First-principles data

GeO2/Ge(111) interface with a nearby oxygen vacancy, distance to interface 1 = 1.4 Å, in a-GeO2, Ge coordination number 2 by hybrid DFT (HSE06) (remark: one site in one model; one charge is only metastable; not converged with the cell's size; this method missed its lab check) → transition level above valence band of Ge (+2/+1) -0.14 eV, transition level below conduction band of Ge (+2/+1) 0.81 eV, transition level above valence band of amorphous GeO2 (+2/+1) 3.20 eV, transition level below conduction band of amorphous GeO2 (+2/+1) 1.99 eV, transition level above valence band of Ge (+1/0) -1.52 eV, transition level below conduction band of Ge (+1/0) 2.18 eV
(V_O + 2H) defect near the interface of HfO2 with the Ge(001) substrate, a-HfO2 region, 0.4 Å from interface 1 (top face of Ge(001) facing HfO2) by hybrid DFT (HSE06) (remark: one site in one model; a metastable level; includes a wider rearrangement of the stack; this method missed its lab check) → transition level above valence band of Ge (+1/0) 0.11 eV